Calculated properties

| Crystal | Space group | System | Method | Remark | Result |
|---|---|---|---|---|---|
| Ga$_4$InAgTe$_8$ | No. 5 | - | PBEsol | - | calculated electronic gap between occupied and empty levels 0.191 eV; calculated widest DOS gap near the Fermi level E$_F$ 0.209 eV |
| InAl5P2As4 | P3m1 | neutral In vacancy, 48-atom cell | PBEsol | - | total magnetization of the cell 0.993 μB; maximum spin magnetic moment on a single atom 0.171 μB |
| Zn$_2$CaTeO$_6$ | No. 146 | substitutional S on the O site (site 1 of 2), sublattice concentration 1/24 | MS1 | doubtful: it includes the strain energy of another functional's geometry | substitution energy 2.74 eV |
| Sb$_2$SeTe$_2$ | No. 12 | sheet, 2 monolayers | LAK | - | valence band maximum below the vacuum level 4.80 eV |